| Compound | Symmetry | System | Functional | Remark | Result | measured |
|---|---|---|---|---|---|---|
| NiAu | - | thin (001)-oriented layer, about 14 Å thick, with Cu for the outermost Au | PBEsol | - | E_vac − EF 4.46 eV | - |
| Au6In | P4/mmm | point defect Pb_In, 1 in 4 | PET-MAD-S 1.6 (machine-learned potential) | - | substitution energy E_sub 0.89 eV | - |
| LaSc3Al8 | Cm | point defect La_Sc⁰ (next to 12 Al and 4 Sc), 36-atom cell, from the pure elements | HSE06 | doubtful: it includes the strain energy of another functional's geometry | ΔEf 0.39 eV | - |
| CrOCl | - | N substituting for O in a sheet, 12.5% N | LAK | - | E_vac − E_CBM 6.40 eV | - |
| silica | C2/m | point defect Br_O (site 4 of 8), 1 in 24 | HSE06 | - | calculated largest eigenvalue gap in the neighborhood of the Fermi level 2.332 eV; calculated E_gap (HOMO-LUMO) 2.165 eV; net spin magnetisation per cell 1 μ_B; maximum site-projected spin moment 0.273 μ_B | undoped SiO2 (amorphous): band gap 8.9 eV (approximate) |
| RhPdGa | I4mm | point defect Cd_Pd, 1 in 9 | HSE06 | - | substitution energy E_sub 0.38 eV | - |
| Na3Sr3As2Sb | P-62m | - | MACE-MPA-0+D3(BJ) (machine-learned potential) | - | elastic constant C44 28.49 GPa; highest zone-center phonon frequency of the computed cell 209.9 cm⁻¹; Hill-averaged Poisson ratio 0.225; isotropic aggregate VP 4.299 km/s; transverse acoustic velocity vT in polycrystalline form 2.563 km/s; Debye temperature derived from elastic moduli 280.2 K | - |
| Ca2NF | Fd-3m | (001) surface, 7.4 Å film | N12 | doubtful: it includes the strain energy of another functional's geometry | surface energy σ 0.59 J m-2 | - |
| Co4PtNi15 | P4/mmm | point defect Pd_Co (site 2 of 2), 25% Pd | r2SCAN | - | N(E) within ~0.4 eV of EF 1.087 states/eV per atom; spin polarisation near the Fermi level -72.47 %; net spin magnetisation per cell 17.7 μ_B; maximum site-projected spin moment 2.084 μ_B | - |
| Ta5RhPt4 (110) | P4/mmm | 7.9 Å film | r2SCAN | - | surface energy σ 2.79 J m-2 | - |
| SrNiGe2 | R-3m | - | r2SCAN+rVV10 | - | N(E) within ~0.4 eV of EF 0.323 states/eV per atom | - |
| GdNi7O12 | Im-3 | point defect Ge_Ni (6-fold site), 1 in 14 | PBEsol | - | N(E) within ~0.4 eV of EF 0.645 states/eV per atom; spin polarisation near the Fermi level -17.64 %; net spin magnetisation per cell 19.98 μ_B; maximum site-projected spin moment 6.890 μ_B | - |